MgZnSe2 (P-4m2), Zr on Mg's site, an ordered alloy / r2SCAN+rVV10 / shortest Zr–Se bond length, q = +2: 2.57 angstrom / Δr(Zr) from the lattice site, q = +2: 0.01 angstrom / shortest Zr–Se bond length, q = +1: 2.61 angstrom / Δr(Zr) from the lattice site, q = +1: 0.01 angstrom / shortest Zr–Se bond length, q = 0: 2.66 angstrom / Δr(Zr) from the lattice site, q = 0: 0.02 angstrom